DFT results

compound; symmetry; functional; lowest zone-center optical phonon frequency (negative if imaginary) [cm-1]
Ge7C3; Imm2; PET-MAD-S 1.6 (machine-learned potential); 64.67